Calculated properties

compound  case  method  remark  isotropic ¹¹⁹Sn hyperfine coupling constant A_iso [MHz]  anisotropic ¹¹⁹Sn hyperfine coupling constant b (A∥ = a + 2b) [MHz]
tetragonal rutile stannic oxide  substitutional N on the O site paired with substitutional N on the O site, charge 0, spin 1, about C2h symmetry, nucleus: Sn with 6 O at 2.04 to 2.07 Å, 4.71 Å from the atom with the most spin, mean of 2 alike  DD-PBE0 on HSE06 geometries  the isotropic part lacks core polarization  11.5  0.28